Formula; Space group; Case; Method; Result
aluminium (Al); No. 225; (111) cleavage with F occupying interstitial sites on the fracture plane, F areal density 3.63 nm⁻², i.e. 1 per 4 in-plane primitive cells, uncharged cell, interlayer spacing 2.30 Å at the cut; r²SCAN; "traction at a rigid opening displacement of 0.25 Å 4.62 GPa; traction at a rigid opening displacement of 0.45 Å 5.44 GPa; traction at a rigid opening displacement of 0.5 Å 5.48 GPa; traction at a rigid opening displacement of 0.65 Å 5.36 GPa; traction at a rigid opening displacement of 0.9 Å 4.97 GPa; traction at a rigid opening displacement of 1.4 Å 3.57 GPa"
elemental silicon (Si); No. 227; (111) cleavage through a layer of substitutional Be on Si sites, Be areal density 1.95 nm⁻², i.e. 1 per 4 in-plane primitive cells, uncharged cell, interlayer spacing 2.36 Å at the cut; r²SCAN; traction at a rigid opening displacement of 2.2 Å 2.40 GPa